{"formula": "amorphous HfO2 with 6.7 OH per 100 Å² of surface", "case": "reaction [C2H5S]* + Hf(NMe2)4 → NMe2* + [C2H5S]Hf(NMe2)3 (Hf(NMe2)4 = tetrakis(dimethylamido)hafnium) at a full inhibitor layer of ethanethiol (bound by EtSH + OH* → C2H5S* + H2O; 3.3 per nm²), less one molecule per cell,, lateral cell area 1.19 nm², under 10 Pa of gas", "xc": "transition-state theory on HSE06-D3(BJ)//r2SCAN+rVV10", "remark": "not checked against measurements; an unconfirmed saddle; one patch of a glass that a learned potential made; with estimated vibrations", "log10 of the rate constant of the reaction from the adsorbed state in s⁻¹ (250 °C)": -1.0}
{"formula": "bare Pt(111)", "case": "reaction Hf(NMe2)4 → C8H23HfN4* + H* (by C-H scission; Hf(NMe2)4 = tetrakis(dimethylamido)hafnium) at a full inhibitor layer of aniline (bound by aniline → aniline*; 1.8 per nm²), 1.67 nm² cell, gas at 10 Pa", "xc": "transition-state theory on optB88-vdW//r2SCAN+rVV10", "remark": "not checked against measurements; with estimated vibrations", "log10 of the rate constant of the reaction from the adsorbed state in s⁻¹ (250 °C)": 3.2}
{"formula": "amorphous SiO2 with 4.1 OH per 100 Å² of surface", "case": "reaction O-H* + Hf(NEtMe)4 → O-Hf(NEtMe)3* + HNEtMe (Hf(NEtMe)4 = tetrakis(ethylmethylamido)hafnium) at a full inhibitor layer of butylphosphonic acid (bound by BuPO3H2 + OH* → PC4H10O3* + H2O; 3.4 per nm²), lateral cell area 1.45 nm², under 10 Pa of gas", "xc": "transition-state theory on optB88-vdW//r2SCAN+rVV10", "remark": "not checked against measurements; from a constrained structure, not a true saddle; one patch of a glass that a learned potential made; the slab has a lower form; with estimated vibrations", "log10 of the rate constant of the reaction from the adsorbed state in s⁻¹ (250 °C)": -45.2}
{"formula": "bare Ru(0001)", "case": "reaction [C6H15O3Si]* + Ru(PhEt)(Et-chd) → [C6H15O3Si]Ru(PhEt)* + Et-chd (Ru(PhEt)(Et-chd) = (1-ethyl-1,4-cyclohexadiene)(ethylbenzene)ruthenium) at a full inhibitor layer of trimethoxy(propyl)silane (bound by Si(nPr)(OMe)3 → SiC6H15O3* + ½ H2; 1.9 per nm²), less one molecule per cell,, 1.57 nm² cell, gas at 10 Pa", "xc": "transition-state theory on rev-vdW-DF2//r2SCAN+rVV10", "remark": "not checked against measurements; from a constrained structure, not a true saddle; the constraint may raise the top; with estimated vibrations", "log10 of the rate constant of the reaction from the adsorbed state in s⁻¹ (250 °C)": -23.3}
{"formula": "amorphous Si3N4 with 4.3 NH2 and 4.3 NH per 100 Å² of surface", "case": "reaction Ru(dmbd)(CO)3 → Ru(dmbd)(CO)2* + CO (Ru(dmbd)(CO)3 = tricarbonyl(2,3-dimethylbutadiene)ruthenium) at a full inhibitor layer of acetylacetone (enol) (bound by Hacac + NH2* → C5H7O2* + NH3; 3.4 per nm²), lateral cell area 1.16 nm², under 10 Pa of gas", "xc": "transition-state theory on rev-vdW-DF2//r2SCAN+rVV10", "remark": "not checked against measurements; a structure isn't fully relaxed; from a constrained structure, not a true saddle; its edge-sharing tetrahedra may be unusually reactive; one patch of a glass that a learned potential made; the slab has a lower form; with estimated vibrations", "log10 of the rate constant of the reaction from the adsorbed state in s⁻¹ (250 °C)": -60.6}
{"formula": "amorphous MoO3 with 4.1 OH per nm² (a model of molybdenum's native oxide)", "case": "reaction SiMe2(NMe2)2 → SiMe2(NMe2)* + NMe2* (SiMe2(NMe2)2 = bis(dimethylamino)dimethylsilane), 1.46 nm² cell, gas at 10 Pa", "xc": "transition-state theory on optB88-vdW//r2SCAN+rVV10", "remark": "r2SCAN+rVV10 missed its lab check on sticking probabilities; a structure isn't fully relaxed; an electron probably moves on adsorption; one patch of a glass that a learned potential made; the adsorbed molecule is an ion; with estimated vibrations", "log10 of the rate constant of the reaction from the adsorbed state in s⁻¹ (250 °C)": 0.1}
{"formula": "amorphous Al2O3 with 7.2 OH per 100 Å² of surface", "case": "reaction MoF6 → MoF5* + F* at a full inhibitor layer of (dimethylamino)trimethylsilane (bound by SiMe3(NMe2) + H* → SiC3H9* + C2H7N; 2.7 per nm²), lateral cell area 1.11 nm², under 10 Pa of gas", "xc": "transition-state theory on HSE06-D3(BJ)//r2SCAN+rVV10", "remark": "not checked against measurements; one patch of a glass that a learned potential made; the slab has a lower form; with estimated vibrations", "log10 of the rate constant of the reaction from the adsorbed state in s⁻¹ (400 °C)": -8.0}
{"formula": "bare W(110)", "case": "reaction Hf(NMe2)4 → Hf(NMe2)3* + NMe2* (Hf(NMe2)4 = tetrakis(dimethylamido)hafnium) at a full inhibitor layer of methanethiol (bound by MeSH → CH3S* + ½ H2; 8.1 per nm²), 1.48 nm² cell, gas at 10 Pa", "xc": "transition-state theory on optB88-vdW//r2SCAN+rVV10", "remark": "not checked against measurements; from a constrained structure, not a true saddle; with estimated vibrations", "log10 of the rate constant of the reaction from the adsorbed state in s⁻¹ (250 °C)": -42.7}
{"formula": "bare Mo(110)", "case": "reaction AlEt3 → AlEt2* + Et* (AlEt3 = triethylaluminium) at a full inhibitor layer of aniline (bound by aniline → C6H6N* + ½ H2; 2.6 per nm²), 1.54 nm² cell, gas at 10 Pa", "xc": "transition-state theory on rev-vdW-DF2//r2SCAN+rVV10", "remark": "not checked against measurements; an upper limit; from a constrained structure, not a true saddle; the inhibitors move aside, over an unknown barrier; the true top may be higher; with estimated vibrations", "log10 of the rate constant of the reaction from the adsorbed state in s⁻¹ (250 °C)": -15.9}
{"formula": "W native oxide, modeled as a-WO3 with 4.1 OH/nm²", "case": "reaction O-[C5H13O2Si]* + Ru(EtCp)2 → O-Ru(EtCp)* + [C5H13O2Si]EtCp (Ru(EtCp)2 = bis(ethylcyclopentadienyl)ruthenium) at a full inhibitor layer of trimethoxy(propyl)silane (bound by Si(nPr)(OMe)3 + H* → SiC5H13O2* + CH4O; 2.0 per nm²), less one molecule per cell,, lateral cell area 1.46 nm², under 10 Pa of gas", "xc": "transition-state theory on rev-vdW-DF2//r2SCAN+rVV10", "remark": "not checked against measurements; from a constrained structure, not a true saddle; one patch of a glass that a learned potential made; with estimated vibrations", "log10 of the rate constant of the reaction from the adsorbed state in s⁻¹ (250 °C)": -37.5}
{"formula": "clean (111) facet of Cu", "case": "reaction SiMe2(nOct)(NMe2) → SiMe2(nOct)* + NMe2* (SiMe2(nOct)(NMe2) = (dimethylamino)dimethyl(octyl)silane), lateral cell area 1.48 nm², under 10 Pa of gas", "xc": "transition-state theory on optB88-vdW//r2SCAN+rVV10", "remark": "r2SCAN+rVV10 missed its lab check on sticking probabilities; crowded by its periodic images; with estimated vibrations", "log10 of the rate constant of the reaction from the adsorbed state in s⁻¹ (250 °C)": -5.7}
{"formula": "clean TiN(100)", "case": "reaction SiMe2(NMe2)2 → C6H17N2Si* + H* (by C-H scission, with the H going to the surface's N; SiMe2(NMe2)2 = bis(dimethylamino)dimethylsilane), lateral cell area 1.16 nm², under 10 Pa of gas", "xc": "transition-state theory on optB88-vdW//r2SCAN+rVV10", "remark": "r2SCAN+rVV10 missed its lab check on sticking probabilities; with estimated vibrations", "log10 of the rate constant of the reaction from the adsorbed state in s⁻¹ (250 °C)": -1.6}
{"formula": "H/Si(100)-(2×1) at one H per dimer atom", "case": "reaction MoOF4 → MoOF3* + F* (opening one of the surface's Si-Si bonds), lateral cell area 1.18 nm², under 10 Pa of gas", "xc": "transition-state theory on rev-vdW-DF2//r2SCAN+rVV10", "remark": "this method missed its lab check on sticking probabilities; a lower path may exist; a spin crossing wasn't calculated; a structure isn't fully relaxed; an electron probably moves on adsorption; with estimated vibrations", "log10 of the rate constant of the reaction from the adsorbed state in s⁻¹ (250 °C)": 0.8}